In the lab, As2Se3 (amorphous) shows a shear modulus of 6.87 GPa (glass, listed for glass transition range). In the lab, As2Se3 (amorphous, glass) shows a Young's modulus of 18.3 GPa. Calculations on As2Se3 (C2/m) with r²SCAN+D4 yield a modulus of rigidity (G) of 15 GPa and a Young's modulus (Y) of 36 GPa. With r²SCAN+U+rVV10, we obtain for alpha-PbAlO4B a modulus of rigidity (G) of 55.8 GPa and a Young's modulus (Y) of 140 GPa. With r²SCAN, we obtain for Al8Fe4La (P1) a modulus of rigidity (G) of 78 GPa and a Young's modulus (Y) of 188 GPa. Calculations on ordered In0.75Al0.25Bi (I-42m) with r²SCAN+rVV10 yield a modulus of rigidity (G) of 19 GPa and a Young's modulus (Y) of 49 GPa.